Simulation summary

the gas-phase reaction CH3Br → CH3 + Br | optB88-vdW//PBE0-D3(BJ) | 298 K enthalpy of reaction 289.4 kJ mol⁻¹
amorphous 1:4:1 indium-gallium-zinc oxide, O atom (bonded to 3 Ga at 1.81 to 1.98 Å), defect-free quenched configuration #1 | LAK on r2SCAN geometries (remark: such values missed their lab check; a learned potential made the glass; the sign means little, as η is near 1) | oxygen-17 quadrupolar coupling C_Q 3.90 MHz
wurtzite CdSe [P63mc], interstitial C | r2SCAN+rVV10 | C–Se nearest-neighbour bond length for charge +3 1.90 angstrom | C–Se nearest-neighbour bond length for charge +2 1.68 angstrom
gaseous BCl(OEt), name: chloro(ethoxo)boron | ωB97X-D3(BJ) | d(B–Cl) 1.752 angstrom | d(B–O) 1.327 angstrom | Cl–B–O valence angle 123 deg